DFT results

We ran PBE+D3(BJ) on ordered FeS0.75Te0.25 in P4mm (+1% (001) biaxial strain) and found that its net spin moment is 0.01 μB/atom.
We ran LDA on Mn6RuPtC2 in P4/mmm (remark: doubtful) and found that its net spin moment is 0.62 μB/atom.
We ran GGA-PBEsol on ZrMnC in I-4m2 and found that its net spin moment is 0.64 μB/atom.
We ran LDA on CoAu2Ag in Pmm2 (+1.5% biaxial strain in the (001) plane, other dimensions held) and found that its net spin moment is 0.44 μB/atom.
When Mn2AlSb in P21 (ε_[001] = +1%, uniaxial) is calculated with GGA-PBEsol, the net spin moment is 1.07 μB/atom.
We ran GGA-PBEsol on huntite-type LaFe3B4O12 (+1.5% (0001) biaxial strain) (remark: not the ground state) and found that its net spin moment is 0.75 μB/atom.
Experiment gives MnSi (P213) a saturation moment per atom of 0.2 μB (magnetization measurement). When B20 manganese monosilicide is calculated with GGA-PBE, the net spin moment is 0.49 μB/atom.
When Pd3Ni4 in R-3m (ferromagnetically ordered) is calculated with r²SCAN, the net spin moment is 0.60 μB/atom.
We ran GGA-PBE on KCr2As2 in I4/mmm and found that its net spin moment is 1.04 μB/atom.
When VCo2 in P-3m1 (using the VCr2 cell parameters) is calculated with GGA-PBEsol, the net spin moment is 0.64 μB/atom.
We ran GGA-PBE on Ag2CoSnO4 in C2/m (spins alternating (110) planes) and found that its net spin moment is 0.00 μB/atom.
When MnCoPd2 in Pmmm (+1.2% (100) biaxial strain) is calculated with GGA-PBE, the net spin moment is 1.59 μB/atom.